At the r2SCAN level, a Ga atom (bonded to 3 O; to 4 O without the defect; 1.84 Å from the defect) at an O vacancy (charge 0; the missing O was bonded to 2 Ga and 1 Zn; nearest metals Zn at 1.5 Å, Ga at 1.6 Å, Ga at 1.8 Å, Ga at 3.1 Å and Ga at 3.3 Å) in Ga-Zn-O in the amorphous phase (Ga:Zn at. ratio 2:1) (remark: not checked against measurements; a learned potential made the glass; with the core hole its sign may differ) shows an initial-state Ga 1s binding-energy shift (relative to its element's mean in the defect-free film) of -0.09 eV and an initial-state Ga 1s binding-energy shift (relative to the same atom without the defect) of 0.34 eV.

According to r2SCAN, a Ga atom (bonded to 5 O; 3.56 Å from the defect) at an O vacancy (charge +2; the missing O was bonded to 3 Ga; nearest metals Ga at 2.1 Å, Ga at 2.5 Å, Ga at 2.8 Å, Ga at 3.1 Å and Ga at 3.2 Å) in In-Ga-O in the amorphous phase (In:Ga at. ratio 1:5) (remark: not checked against measurements; a learned potential made the glass; without the cell's charged background, about 0.2 eV higher per unit of positive charge; with the core hole its sign may differ) has an initial-state Ga 1s binding-energy shift (relative to its element's mean in the defect-free film) of -0.08 eV and an initial-state Ga 1s binding-energy shift (relative to the same atom without the defect) of -0.07 eV.

According to r2SCAN, a Ga atom (bonded to 5 O; 3.93 Å from the defect) at an O vacancy holding two H (charge 0; as two H on metals; the missing O was bonded to 4 In; nearest metals In at 2.2 Å, In at 2.3 Å, In at 2.4 Å, In at 2.8 Å and Zn at 3.0 Å) in amorphous mixed oxide of indium, gallium and zinc in the atomic proportions 2:1:3 (remark: not checked against measurements; a learned potential made the glass; with the core hole its sign may differ) has an initial-state Ga 1s binding-energy shift (relative to its element's mean in the defect-free film) of -0.24 eV and an initial-state Ga 1s binding-energy shift (relative to the same atom without the defect) of -0.04 eV.

According to r2SCAN, a Ga atom (bonded to 4 O; 3.93 Å from the defect) at an O vacancy (charge 0; the missing O was bonded to 2 In, 1 Ga and 1 Zn; nearest metals Zn at 1.7 Å, Ga at 2.0 Å, In at 2.4 Å, In at 2.6 Å and Ga at 3.2 Å) in amorphous mixed oxide of indium, gallium and zinc in the atomic proportions 4:1:1 (remark: not checked against measurements; a learned potential made the glass; with the core hole its sign may differ) has an initial-state Ga 1s binding-energy shift (relative to its element's mean in the defect-free film) of 0.21 eV and an initial-state Ga 1s binding-energy shift (relative to the same atom without the defect) of 0.15 eV.